a free-standing (110) film of 8 cation layers cut from monoclinic (P21/c) HfO2, with 4 H2O taken up on each face per 38 Å² cell; r2SCAN+rVV10 (remark: not checked against measurements); ΔE vs. bulk m-phase (P21/c) and free H2O at 0 K -193.7 meV per cation
unsupported 6-cation-layer ZrO2 (010) slab cleaved from the monoclinic P21/c phase, with 4 H2O taken up on each face per 27 Å² cell; r2SCAN on r2SCAN+rVV10 geometries (remark: not checked against measurements); ΔE vs. bulk m-phase (P21/c) and free H2O at 0 K -273.6 meV per cation
unsupported 5-cation-layer Hf0.5Zr0.5O2 (111) slab cleaved from the monoclinic P21/c phase, Hf and Zr in alternate planes, with 4 H2O taken up on each face per 49 Å² cell; r2SCAN+rVV10 (remark: not checked against measurements); ΔE vs. bulk m-phase (P21/c) and free H2O at 0 K -49.1 meV per cation